Calculated properties

formula  space group  case  functional  remark  result
iridium monosilicide  Pnma, No. 62  vacancy-mediated migration of W, on Ir's site, paired with a vacancy of Ir, axes b < a < c  r2SCAN meta-GGA  not checked against measurements; a lower path may be missing; activation energies built on it missed their lab check  Em along [010] 3.05 eV; upper bound on the migration barrier within the (100) plane 3.27 eV; upper bound on the migration barrier for three-dimensional diffusion 3.45 eV; E_saddle,max (solute hops) − E_min (solute–vacancy pair) 3.05 eV
tungsten carbide  P-6m2, No. 187  Au_i diffusion  PBEsol on r2SCAN geometries  not checked against measurements  activation energy for migration within the (001) plane 2.55 eV; upper bound on the migration barrier for three-dimensional diffusion 4.58 eV; formation energy of the highest transition state for Au migration, referenced to bulk Au 15.72 eV; ΔE (true interstitial − most stable form, on a host atom's site) 1.30 eV; activation energy for migration as a true interstitial, with no stop on a host atom's site 4.84 eV
IrAl  Pm-3m  V migration by the vacancy mechanism, on Ir's site, paired with a vacancy of Ir  PBEsol on r2SCAN geometries  not checked against measurements; an upper bound; activation energies built on it missed their lab check  migration barrier in all three dimensions 4.91 eV; E_saddle,max (solute hops) − E_min (solute–vacancy pair) 3.17 eV
TaN  P-62m  Mo migration by the vacancy mechanism, on Ta's site, paired with a vacancy of Ta  HSE06 on r2SCAN geometries  not checked against measurements; a hybrid on so coarse a k-mesh is unreliable in a metal; activation energies built on it missed their lab check  activation energy for migration within the (001) plane 4.55 eV
Ta2AlC  P63/mmc, No. 194  vacancy-mediated migration of Nb, on Al's site, paired with a vacancy of Al  optB86b-vdW on r2SCAN geometries  not checked against measurements; activation energies built on it missed their lab check  activation energy for migration within the (001) plane 1.21 eV; E_saddle,max (solute hops) − E_min (solute–vacancy pair) 1.21 eV
cubic scandia  Ia-3, No. 206  vacancy-assisted diffusion of substitutional Ti on Sc sites, path: the lowest for long-range travel, charge -2  HSE06 hybrid DFT  not checked against measurements  migration energy barrier 2.94 eV
titanium disilicide  Cmcm, No. 63  vacancy-mediated migration of Ni, on Ti's site, paired with a vacancy of Ti, axes a < c < b  PBEsol on r2SCAN geometries  not checked against measurements; activation energies built on it missed their lab check  Em along [100] 3.63 eV; upper bound on the migration barrier within the (010) plane 4.30 eV; upper bound on the migration barrier for three-dimensional diffusion 6.09 eV; E_saddle,max (solute hops) − E_min (solute–vacancy pair) 3.97 eV
boron nitride  F-43m, No. 216  vacancy-assisted diffusion of substitutional Sc on B sites, path: the lowest for long-range travel, charge -3  r2SCAN meta-GGA  not checked against measurements  migration energy barrier 4.48 eV; ΔVm (> 0 if the migration barrier rises under compression) 0.3 Å3; lowest slope of migration energy vs. tensile biaxial strain in the (001) plane among hop orientations -145 meV/%; rate of change of the diffusion barrier with equibiaxial tensile strain in the (001) plane, highest value over orientations 225 meV/%; (∂Em/∂ε)_min over orientations, uniaxial stress along [110], tension positive -208 meV/%; largest (most positive) strain coefficient of the migration energy among orientations, under uniaxial tension along [110] 224 meV/%
tantalum diboride  P6/mmm, No. 191  vacancy-mediated migration of Zn, on Ta's site, paired with a vacancy of Ta  r2SCAN meta-GGA  not checked against measurements; the ideal crystal is unstable in this method; an upper bound; activation energies built on it missed their lab check  activation energy for migration within the (001) plane 5.41 eV; upper bound on the migration barrier for three-dimensional diffusion 7.73 eV; E_saddle,max (solute hops) − E_min (solute–vacancy pair) 0.05 eV
rhodium aluminide  Pm-3m, No. 221  vacancy-mediated migration of Bi, on Al's site, paired with a vacancy of Al  PBEsol on r2SCAN geometries  not checked against measurements; an upper bound; activation energies built on it missed their lab check  migration barrier in all three dimensions 2.21 eV; E_saddle,max (solute hops) − E_min (solute–vacancy pair) 1.70 eV
RuSi  Pm-3m  Al migration by the vacancy mechanism, on Si's site, paired with a vacancy of Si  r2SCAN meta-GGA  not checked against measurements; activation energies built on it missed their lab check  migration barrier in all three dimensions 2.66 eV; E_saddle,max (solute hops) − E_min (solute–vacancy pair) 2.66 eV
Ni3Si  Pm-3m  Mn migration by the interstitial mechanism  r2SCAN meta-GGA  not checked against measurements  activation energy for migration within the (100) plane 1.17 eV; migration barrier in all three dimensions 1.42 eV; formation energy of the highest transition state for Mn migration, referenced to bulk Mn 4.76 eV; ΔE (true interstitial − most stable form, on a host atom's site) 1.04 eV; activation energy for migration as a true interstitial, with no stop on a host atom's site 0.77 eV
zirconium mononitride  Fm-3m, No. 225  vacancy-mediated migration of Cd, on Zr's site, paired with a vacancy of Zr  RPBE on r2SCAN geometries  not checked against measurements; activation energies built on it missed their lab check  migration barrier in all three dimensions 3.73 eV; E_saddle,max (solute hops) − E_min (solute–vacancy pair) 0.99 eV
rutile GeO2  P42/mnm  Ta migration by the vacancy mechanism, path: the lowest for long-range travel along one line, on Ge's site, paired with a vacancy of Ge, charge -3  HSE06 hybrid DFT  not checked against measurements  migration energy barrier 4.21 eV; ΔVm (> 0 if the migration barrier rises under compression) 8.2 Å3; ∂Em/∂ε_biax in the (001) plane, tensile strain positive -188 meV/%; (∂Em/∂ε)_min over orientations, uniaxial stress along [100], tension positive -68 meV/%; largest (most positive) strain coefficient of the migration energy among orientations, under uniaxial tension along [100] -36 meV/%
trimolybdenum silicide  Pm-3n, No. 223  vacancy-mediated migration of Ge, on Mo's site, paired with a vacancy of Mo  r2SCAN meta-GGA  not checked against measurements; an upper bound; activation energies built on it missed their lab check  migration barrier in all three dimensions 2.19 eV; E_saddle,max (solute hops) − E_min (solute–vacancy pair) 0.68 eV
diffusion of the interstitial N along the coincidence interface of Al-terminated θ-CuAl2(001) with TiN(001)  -  matched at 1:4 surface cells, rotated by 0°, TiN strained by 0.3% and 0.3%  DFT (PBEsol)  the same calculation in r2SCAN missed its lab check; an idealized interface  Em along [010] 1.81 eV; Em along [-100] 1.81 eV; minimum migration barrier over directions, relative to the bulk value 0.25 eV; migration barrier in the easiest direction minus the bulk's, plus the segregation energy 0.21 eV